Crystal & Symmetry & System & Functional & Result \\
\hline
AlBN$_{2}$ & P3m1 & ε_[11$\bar{2}$0] = -1%, uniaxial & r2SCAN & computed energy band gap 4.71 eV \\
Sn$_{4}$S$_{2}$SeTe & Pm & (001)-plane biaxial strain: -0.5% & LDA & average volume per atom 25.7 Å³ per atom \\
TaNbN2 & Cm & - & PBE & a 7.723 angstrom; lattice constant b 2.956 angstrom; unit-cell parameter c 7.724 angstrom; density 11.46 g/cm^3; mean nearest-neighbour (NN) spacing 2.228 angstrom; cell angle beta (conventional cell) 96.96 ° \\
TiGe & F-43m & on the lattice of SnGe & PET-OMat-S (machine-learned potential) & longitudinal sound speed in the polycrystalline material 2.761 km/s; polycrystalline transverse sound velocity 0.307 km/s; Debye temperature from elastic wave velocities 33.68 K \\
WSSe & P-3m1 & P-3m1 order with 10% unlike pairs & rev-vdW-DF2 & density 8.470 g/cm^3; mean nearest-neighbour (NN) spacing 2.462 angstrom \\
InSc$_{4}$B$_{2}$N$_{7}$ & Cm & - & PET-OMat-S (machine-learned potential) & average volume per atom 11.8 Å³ per atom \\
SrMg2Bi2 & P-3m1 & - & PBE & VRH shear modulus G 21.84 GPa; E$_{Hill}$ 53.75 GPa; C11 64.77 GPa; C12 20.78 GPa; C13 18.01 GPa \\
In$_{6}$TeS$_{5}$ & - & free-standing 2D crystal, uniaxial strain of -1.5% parallel to the shortest primitive vector & HSE06@PBE & computed minimum direct band gap 2.895 eV \\
TiYTa2O8 & C2 & - & PBE0+D3(BJ) & magnetization M 0.08 Bohr magnetons per atom \\
Cd$_{4}$Co$_{3}$ & C2/m & - & PBE & ΔE$_{f}$ 0.29 eV/atom \\
Al$_{2}$Zr$_{3}$Hf$_{3}$N$_{2}$ & Amm2 & - & PBEsol & longest N bond length in the first coordination shell 2.289 angstrom \\
Sn$_{2}$Ga$_{3}$Au$_{3}$ & Pmm2 & - & PBE & density 9.165 g/cm^3; mean nearest-neighbour (NN) spacing 2.644 angstrom; lattice constant b 7.852 angstrom \\
SnSi$_{2}$O$_{6}$ & C2 & ε_[100] = +3%, uniaxial & PBEsol & minimum optical phonon frequency ω$_{min}$ at the Γ point (imaginary modes negative) 103.3 cm-1 \\
gallium bismuthide & Pm$\bar{3}$m & - & PET-MAD-S 1.6 (machine-learned potential) & average volume per atom 25.3 Å³ per atom \\
Zn$_{2}$MgO$_{3}$ & C2/m & - & PET-OMat-S (machine-learned potential) & average volume per atom 10.0 Å³ per atom \\
Al2TaNbO8 & Cm & +2.4% biaxial strain in the (010) plane & PBEsol & computed minimum direct band gap 3.858 eV \\